r2SCAN predicts that wurtzite BeTe (No. 186) has a largest component of the Pockels tensor of 0.27 pm/V, a maximum electro-optic figure of merit n³r of 4.90 pm/V and a max. EO figure of merit n³r/ε_r (ε_r parallel to the field) of 0.59 pm/V.
r2SCAN gives CuAlSeS (No. 24) a largest component of the Pockels tensor of 0.44 pm/V, a maximum electro-optic figure of merit n³r of 7.20 pm/V and a max. EO figure of merit n³r/ε_r (ε_r parallel to the field) of 0.86 pm/V.
r2SCAN predicts that BeGeN2 (No. 122) has a largest component of the Pockels tensor of 0.13 pm/V, a maximum electro-optic figure of merit n³r of 1.38 pm/V and a max. EO figure of merit n³r/ε_r (ε_r parallel to the field) of 0.15 pm/V.
r2SCAN predicts that CuAl2AsSe2 (No. 119) has a largest component of the Pockels tensor of 0.28 pm/V, a maximum electro-optic figure of merit n³r of 5.57 pm/V and a max. EO figure of merit n³r/ε_r (ε_r parallel to the field) of 0.59 pm/V.
r2SCAN predicts that Ba4Zn3F14 (No. 189) has a largest component of the Pockels tensor of 0.06 pm/V and a maximum electro-optic figure of merit n³r of 0.24 pm/V.
r2SCAN gives Be2TeSe (No. 115) a largest component of the Pockels tensor of 0.38 pm/V, a maximum electro-optic figure of merit n³r of 6.06 pm/V and a max. EO figure of merit n³r/ε_r (ε_r parallel to the field) of 0.75 pm/V.